Simulation summary

We ran r²SCAN+D3(BJ)-ATM on a neutral Cu vacancy (16-fold site) in Cu5Sn (F-43m) (24-atom cell, Cu-rich) and found that its formation energy E$_f$ is 0.54 eV.

We ran optB88-vdW on neutral V$_{\mathrm{Ga}}$ (site 2 of 2) in AlGa$_4$InSb$_6$ (Cm) (36-atom supercell, referenced to the pure elements) (remark: doubtful: it includes the strain energy of another functional's geometry) and found that its formation energy E$_f$ is 1.24 eV.

When neutral V$_{\mathrm{Si}}$ (4-fold site) in NiPt$_4$Si$_3$Sr$_2$ (P-4m2) (30-atom supercell, referenced to the pure elements) is calculated with PET-OMat-S (machine-learned potential), the formation energy E$_f$ is 1.49 eV.

We ran PET-OMat-S (machine-learned potential) on neutral V$_{\mathrm{Se}}$ in Li$_2$Se$_2$Sr (P-3m1) (30-atom supercell, referenced to the pure elements) and found that its formation energy E$_f$ is 4.56 eV.

We ran PBEsol on neutral Br$_{\mathrm{i}}$ in BrClSr (P4/nmm) (24-atom supercell, referenced to the pure elements) and found that its formation energy E$_f$ is 1.35 eV.

When neutral B$_{\mathrm{i}}$ in AgMg$_2$Y (Cmcm) (32-atom supercell, referenced to the pure elements) is calculated with HSE06 (remark: doubtful: it includes the strain energy of another functional's geometry), the formation energy E$_f$ is 1.12 eV.

We ran TM on a neutral Sb vacancy in CrPt6Sb (P4/mmm) (32-atom cell, from the pure elements) (remark: doubtful: it includes the strain energy of another functional's geometry) and found that its formation energy E$_f$ is 1.88 eV.

When neutral B$_{\mathrm{Ga}}$ in BGaP$_2$ (Pmc2$_1$) (32-atom supercell, referenced to the pure elements) is calculated with PBEsol, the formation energy E$_f$ is 0.39 eV.

We ran r²SCAN on a neutral Zr-on-Hf antisite in HfZrSnN (P-6m2) (32-atom cell, from the pure elements) and found that its formation energy E$_f$ is -0.27 eV.

When a neutral Zr-on-Se antisite (site 2 of 4) in Zr2TiS2Se4 (P3m1) (36-atom cell, from the pure elements) is calculated with LDA (remark: doubtful: it includes the strain energy of another functional's geometry), the formation energy E$_f$ is 1.99 eV.

When a neutral La-on-Ba antisite in Ba3MgLa3Se8 (R-3m) (30-atom cell, from the pure elements) is calculated with r²SCAN, the formation energy E$_f$ is 0.40 eV.

We ran PBEsol on neutral V$_{\mathrm{Cu}}$ (site 2 of 7) in AlAuCu$_{14}$ (Amm2) (48-atom supercell, referenced to the pure elements) and found that its formation energy E$_f$ is 1.44 eV.

We ran PBEsol on neutral Se$_{\mathrm{S}}$ in PSSc$_4$Se$_2$ (P2/m) (32-atom supercell, referenced to the pure elements) and found that its formation energy E$_f$ is 0.72 eV.

When neutral V$_{\mathrm{Li}}$ (8-fold site) in Li$_9$NS$_3$ (Pm-3m) (52-atom supercell, referenced to the pure elements) is calculated with r²SCAN, the formation energy E$_f$ is 1.96 eV.

We ran WC on a neutral O interstitial in Ti2PtAl3 (Imma) (24-atom cell, from the pure elements) (remark: doubtful: it includes the strain energy of another functional's geometry) and found that its formation energy E$_f$ is -2.73 eV.

We ran HSE06 on neutral V$_{\mathrm{Cu}}$ (site 2 of 3) in Ca$_2$Cu$_9$Y (C2/m) (36-atom supercell, referenced to the pure elements) (remark: doubtful: it includes the strain energy of another functional's geometry) and found that its formation energy E$_f$ is 0.91 eV.

When neutral Nb$_{\mathrm{Mo}}$ in MoNbTa$_6$ (Cmmm) (32-atom supercell, referenced to the pure elements) is calculated with TM (remark: doubtful: it includes the strain energy of another functional's geometry), the formation energy E$_f$ is 0.24 eV.

We ran PBEsol on neutral V$_{\mathrm{Hf}}$ in HfIrRhSn (I-4m2) (32-atom supercell, referenced to the pure elements) and found that its formation energy E$_f$ is 2.71 eV.

When a neutral Sb vacancy (9-fold site) in Zr2GaSb3 (P-4m2) (24-atom cell, from the pure elements) is calculated with optB88-vdW (remark: doubtful: it includes the strain energy of another functional's geometry), the formation energy E$_f$ is 2.83 eV.

When neutral V$_{\mathrm{Se}}$ (5-fold site) in La$_3$ScSe$_8$Y$_3$ (R-3m) (30-atom supercell, referenced to the pure elements) is calculated with r²SCAN+SOC (remark: doubtful: it includes the strain energy of another functional's geometry), the formation energy E$_f$ is 4.77 eV.

We ran SG4 on neutral V$_{\mathrm{Cu}}$ in AgCuGeHgSe$_4$ (I-4) (32-atom supercell, referenced to the pure elements) (remark: doubtful: it includes the strain energy of another functional's geometry) and found that its formation energy E$_f$ is 0.56 eV.

We ran SCAN+rVV10 on neutral V$_{\mathrm{Ni}}$ (12-fold site) in Ni$_5$Si$_2$ (Cccm) (Si-rich limit, 28-atom supercell) (remark: doubtful: it includes the strain energy of another functional's geometry) and found that its formation energy E$_f$ is 0.76 eV.

When neutral V$_{\mathrm{Si}}$ (site 2 of 3) in AlFe$_4$Si$_3$ (P4/mmm) (32-atom supercell, referenced to the pure elements) is calculated with MS1 (remark: doubtful: it includes the strain energy of another functional's geometry), the formation energy E$_f$ is 4.46 eV.

When neutral Se$_{\mathrm{Bi}}$ (site 1 of 2) in Bi$_4$Pb$_7$Se$_{13}$ (P-1) (48-atom supercell, referenced to the pure elements) is calculated with MACE-MPA-0 (machine-learned potential), the formation energy E$_f$ is 1.56 eV.

We ran r²SCAN on a neutral Si vacancy in LuAlSi (Cmcm) (36-atom cell, from the pure elements) and found that its formation energy E$_f$ is 1.59 eV.

When neutral V$_{\mathrm{Ag}}$ in Ag$_2$CuS$_4$Ti (I-42m) (40-atom supercell, referenced to the pure elements) is calculated with r²SCAN, the formation energy E$_f$ is 1.27 eV.

When neutral W$_{\mathrm{Rh}}$ (site 2 of 2) in ordered W$_{0.5}$Mo$_{0.5}$Rh (Pmm2) (32-atom supercell, referenced to the pure elements) is calculated with WC (remark: doubtful: it includes the strain energy of another functional's geometry), the formation energy E$_f$ is 1.61 eV.

We ran HSE06 on a neutral Y vacancy (next to 6 Al, 12 Ni and 2 Y) in YNi3AlB (P6/mmm) (36-atom cell, from the pure elements) (remark: doubtful: it includes the strain energy of another functional's geometry) and found that its formation energy E$_f$ is 1.09 eV.

When neutral v$_{\mathrm{Si}}$ (site 1 of 6) in MoPt$_4$Si$_6$V (Pm) (24-atom supercell, referenced to the pure elements) is calculated with MACE-MPA-0 (machine-learned potential), the formation energy E$_f$ is 1.89 eV.

When a neutral Cd vacancy in NaCdSb (P4/nmm) (24-atom cell, from the pure elements) is calculated with PET-MAD-S 1.6 (machine-learned potential), the formation energy E$_f$ is 1.08 eV.

We ran r²SCAN on a neutral Sb vacancy in La2AsSb (P63/mmc) (32-atom cell, from the pure elements) and found that its formation energy E$_f$ is 3.22 eV.

We ran PET-OMat-S (machine-learned potential) on neutral Li$_{\mathrm{i}}$ in KO$_3$Ta (R-3) (40-atom supercell, referenced to the pure elements) and found that its formation energy E$_f$ is -0.78 eV.